rutile TiO$_{2}$ with 2 Ti replaced by Sc and 1 oxygen vacancy in a supercell of 16 formula units, lowest arrangement found, stress-free, space group P1, the ideal rutile cell's axes a ≤ b | PBEsol on r2SCAN+rVV10 geometries (remark: not checked against measurements; the rutile cell can't hold a distortion that may lower it) | mean Born effective charge Z*$_{aa}$ of O: -2.86 e | mean oxygen dynamical effective charge along the b axis: -2.86 e | mean Z*$_{cc}$(O): -3.45 e
superlattice of alternating rutile TiO$_{2}$ and SiO$_{2}$ layers in the (001) orientation, 3 and 3 cation planes in turn, stress-free, space group Amm2, the ideal rutile cell's axes a ≤ b | PBEsol on r2SCAN+rVV10 geometries (remark: not checked against measurements) | mean Born effective charge Z*$_{aa}$ of O: -2.41 e | mean oxygen dynamical effective charge along the b axis: -2.41 e | mean Z*$_{cc}$(O): -2.71 e